First-principles data

When AuZn$_2$ (Fm$\bar{3}$m) is calculated with DFT-PBEsol, the density ρ is 10.13 g/cm3, the mean nearest-neighbor separation is 2.594 Å, the length of lattice vector a is 5.990 Å and the average Zn-site bond length (4 nearest neighbors) is 2.594 Å.

We ran DFT-PBEsol on Nb$_2$Hf$_2$C$_3$ (I4/mmm) (with the lattice vectors of Nb$_2$W$_2$C$_3$) and found that its mean density of states in a window of roughly ±0.2 eV centred on E$_F$ is 0.565 states/eV per atom.

We ran DFT-r2SCAN on β-sodium azide (external pressure of 10 GPa) and found that its volume per atom is 11 Å³ per atom.

When B3 beryllium telluride (+0.8% isotropic strain within the (001) plane) is calculated with DFT-PBEsol, the polycrystalline shear modulus in the Voigt-Reuss-Hill approximation is 40.79 GPa, the Hill-averaged Young's modulus is 99.38 GPa, the strain energy is 0.810 meV atom⁻¹, the average in-plane normal stress (+ tensile, − compressive) is 0.858 GPa and the Hill-averaged Poisson ratio is 0.218.